Simulation summary

Calculations on vanadium(V) oxide (C2, No. 5) with DFT-r2SCAN yield a clamped-ion dielectric permittivity ε(∞) of 6.87, a frequency of the lowest-lying optical mode of -149 1/cm, an ω<sub>max</sub>(Γ) with LO–TO splitting of 1053 1/cm, a refractive index for light polarised along the slowest principal axis of 2.64 and a maximum principal value of the vanadium Born effective charge tensor of 9.70 e. As measured, V2O5 (Pmmn) has an electronic permittivity of 4.
With DFT-HSE06, we obtain for bismuth orthoborate (R3, No. 146) a total (electronic + ionic) dielectric constant of 11.
Calculations on F<sub>4</sub>SnSr (P4/nmm, No. 129) with r²SCAN+rVV10 yield a formation energy from the elements of -3.4 eV atom⁻¹.
With DFT-r2SCAN, we obtain for rhombohedral LAO a total (electronic + ionic) dielectric constant of 27. Experimentally, it has a static permittivity of 24 (rhombohedral perovskite, approximate value).
With DFT-PBEsol, we obtain for As<sub>2</sub>Ru<sub>3</sub>Sc<sub>3</sub>Si (P-62m, No. 189) an intrinsic resistivity at 300 K of 21 μΩ-cm.
With DFT-r2SCAN, we obtain for BaHf<sub>2</sub>S<sub>4</sub> (P2/m, No. 10) a ⟨ε<sub>2</sub>^inter⟩ (λ = 800–2500 nm) of 3.9, a mean absorption cross section per unit volume of a small sphere in water at wavelengths from 700 to 1350 nm of 23.8 μm² per μm³ and a mean absorption cross section per unit volume of a small sphere in water at wavelengths from 400 to 700 nm of 11.5 μm² per μm³.
Calculations on MoSBr (F-43m) with r²SCAN, of the electrons alone yield an optical refractive index of 2.746 and a birefringence magnitude of 0.000.
Calculations on orthorhombic RbNd₂CuS₄ (Cmcm, No. 63) with DFT-HSE06 (remark: 4f levels left out) yield a calculated direct band gap of 1.87 eV.
With DFT-r2SCAN, we obtain for Ac<sub>2</sub>BiPo (P4/mmm, No. 123) a formation energy from the elements of -1.4 eV atom⁻¹.
With DFT-PBEsol, we obtain for B<sub>5</sub>CY (P4mm, No. 99) (wavelength: 633, thickness: 10) a R(633 nm) of 47 %, a localised surface plasmon Q factor (−ε<sub>1</sub>/ε<sub>2</sub>) for 633 nm light of 0.49, a CIE L* of 70, an a* of 5, a b* of 12 and a C* of 13.
Calculations on Ti2CdC (P63/mmc) with r²SCAN+rVV10, for the best-conducting or the mean polarisation yield a lowest plasmon energy (best-conducting or mean polarization) of 12.53 eV.
Calculations on rock-salt TiN (Fm-3m) with r²SCAN, from the optical spectrum yield an intraband plasma frequency of 7.85 eV. In the lab, TiN (Fm-3m) shows a plasma energy of 7 eV.
Calculations on Br<sub>3</sub>HS<sub>3</sub>Zr<sub>2</sub> (P1, No. 1) with the Bethe-Salpeter equation (on r²SCAN's bands) yield a BSE binding energy of the lowest singlet exciton of 1.064 eV, an energy offset ΔE of the lowest optically bright exciton from the lowest singlet state of 320 meV, a total oscillator strength of the lowest bright exciton of 0.14 per nm³, a first bright exciton's oscillator strength in its most strongly absorbed polarisation of 0.4 per nm³ and an exciton singlet–triplet splitting of 139.6 meV.
With DFT-HSE06, we obtain for mercuric bromide (P-3m1, No. 164) a calculated direct band gap of 2.81 eV. As measured, HgBr2 (Cmc21) has a band gap of 3.6 eV.
Calculations on MoSi (Pm-3m, No. 221) with DFT-r2SCAN yield a crystal density of 7.41 g/cm³, a decomposition energy (negative if stable) of 392 meV/atom, a cohesive energy of 5.19 eV atom⁻¹ and a density of states at the Fermi energy of 1.15 per eV per atom.
Calculations on N<sub>3</sub>Nd<sub>3</sub>OSr (P4/mmm, No. 123) (temperature: 600, doping: 20) with a relaxation time of 10 fs in r²SCAN with spin-orbit coupling yield a maximum n-type power factor at 600 K (τ = 10 fs) of 9.7 μW/(cm K²) and a maximum p-type power factor at 600 K (τ = 10 fs) of 64.1 μW/(cm K²).